We ran r2SCAN+U on the (001) surface plane of La₂MnO₆V (P2₁/c, monoclinic) (terminated by 2 O, with MnV beneath, from the bulk band edges) and found that its electron affinity is 3.8 eV.
When S incorporated on the P sublattice (S_P) in CaP (P6̄2m, hexagonal) (4h (1/3, 2/3, z) site with z = 0.2, growth conditions minimizing the defect formation energy) is calculated with r2SCAN with HSE06 band edges (remark: further charges may be stable), the formation energy with Fermi level at valence band top (charge +1) is 1.48 eV, the formation energy with Fermi level at valence band top (charge 0) is 1.31 eV and the formation energy with Fermi level at valence band top (charge -1) is 1.45 eV.
When Se incorporated on the P sublattice (Se_P) in Mg₃P₈Si₆ (P4₃32, cubic) (24e (0.11, 0.14, 0.38)) is calculated with r2SCAN with HSE06 band edges, the transition level above valence band (+1/-1) is 2.09 eV and the transition level below conduction band (+1/-1) is 0.59 eV.
When the (10-14) surface of Ba6Ga5O (R-3c) (ending in Ba over Ba and 2 Ga) is calculated with r2SCAN, the outer atoms move out from slab middle (Ba) is -0.07 Å.